Calculated properties

HgTlCl, (100) film, about 9 Å thick (on the ordered crystal's own axes), with I for the outermost Cl by DFT-PBEsol -> theoretical minimum direct band gap 1.467 eV
In2Al6As6BiSb (Cm) by DFT-HSE06 -> theoretical density 4.670 g cm⁻³, mean NN distance 2.516 Å, length of lattice vector a 28.48 Å, length of lattice vector b 4.181 Å, unit cell dimension c 7.234 Å, cell angle beta (conventional cell) 104.7 degrees